When a two-dimensional crystal of ZrS2 (-2% in-plane biaxial strain) is calculated with PBE, the E(ε) − E(0) is 10.13 meV atom⁻¹ and the avg. in-plane σ2D (tension > 0) is -1.967 N/m.
We ran SevenNet-l3i5 (machine-learned potential) on Co5Cu3 [P-6m2] (-2.4% biaxial strain parallel to (0001)) and found that its E(ε) − E(0) is 14.07 meV atom⁻¹ and its ⟨σ∥⟩ (tension positive) is -8.777 GPa.
When TiNb3CN3 [P4/mmm] (+1% biaxial strain parallel to (001)) is calculated with r2SCAN (remark: doubtful), the E(ε) − E(0) is 3.744 meV atom⁻¹.
When NaZnAs [P4/nmm] (+2.25% biaxial strain in the (001) plane) is calculated with PBE, the E(ε) − E(0) is 5.398 meV atom⁻¹ and the ⟨σ∥⟩ (tension positive) is 1.811 GPa.
We ran PET-OMat-S (machine-learned potential) on Ag4AlVO6 [F222] (+1% [010] uniaxial strain) and found that its E(ε) − E(0) is 0.141 meV atom⁻¹ and its longitudinal stress in uniaxial tension (+) or compression (−) is 0.401 GPa.
When Cu2O [Pn-3m] (-1.5% uniaxial strain along [111]) is calculated with rigid-ion Morse (force field), the E(ε) − E(0) is 0.533 meV atom⁻¹ and the longitudinal stress in uniaxial tension (+) or compression (−) is -0.887 GPa.
When MgCd2SeTe2 [Cm] (+1.5% [010] uniaxial strain) is calculated with MACE-MPA-0+D3(BJ) (machine-learned potential), the E(ε) − E(0) is 0.745 meV atom⁻¹ and the longitudinal stress in uniaxial tension (+) or compression (−) is 0.489 GPa.
We ran rigid-ion Morse (force field) on ZrO2 [Pca21] (-0.8% [001] uniaxial strain) and found that its E(ε) − E(0) is 0.991 meV atom⁻¹ and its longitudinal stress in uniaxial tension (+) or compression (−) is -3.466 GPa.